At the HSE06+D3 level, CO2 (P4_2/mnm) shows a calculated VBM–CBM gap of 8.32 eV. According to DFT-r2SCAN, Pb4SbAsBr2 (I-4m2) ((001) biaxial strain, ε = +3%) has an E_strain of 15.73 meV/atom and an average in-plane normal stress (+ tensile, − compressive) of 2.416 GPa. At the TPSS level, trirutile-type MgTa2O6 ((001) biaxial strain, ε = -4.5%) (remark: doubtful) shows an electron band mass of 1.17 m₀. At the DFT-PBEsol level, Co8Sn (I4/mmm) (spins alternating (001) planes) shows a lattice parameter a of 7.472 Å, a c-axis lattice parameter of 3.511 Å, a density of 10.00 g cm⁻³ and an average nearest-neighbor distance of 2.358 Å. At the AM05 level, intermetallic Nb2Cr3Mo4 (P-3m1) shows a near-Fermi-level density of states (DOS, window half-width ≈ 0.2 eV) of 0.564 states/eV per atom. At the DFT-r2SCAN level, the strontium yttrium fluoride SrYF5 (Immm) shows a formation energy per atom of -4.26 eV per atom. According to GLLB-SC, BaSiTe3 (C2/m) has an electron band mass of 0.77 m₀. At the WC level, intermetallic MnFe2Al3 (Cmmm) shows a net magnetic moment μ of 0.52 μ_B/atom.